First-principles data

We ran DFT (PBEsol) on NaAcPb2Se3S (space group Imm2) and found that its harmonic mean of the directional hole effective masses is 0.271 m₀ and its energy relative to the composition-weighted average of NaAcPb2S4 and NaAcPb2Se4 in their I-4m2 forms is 0.467 meV per atom.

When La2GaAl2Si3 (space group Pm) is calculated with r2SCAN meta-GGA (remark: doubtful), the energy relative to the composition-weighted average of La2GaAl5 and La2GaSi5 in their Amm2 forms is -22.73 meV per atom.

When neutral antisite W on the Mo sublattice (site 1 of 2) in WMo3Se6Te2 (space group P-6m2) (36-atom cell, chemical potentials of the pure elements) is calculated with rev-vdW-DF2 (remark: doubtful: it includes the strain energy of another functional's geometry), the ΔEf is 0.38 eV.

We ran PET-OMAD-S (machine-learned potential) on BaSrAu3 (space group Amm2) and found that its vt (polycrystal) is 1.265 km/s and its Debye temperature from elastic constants is 139.3 K.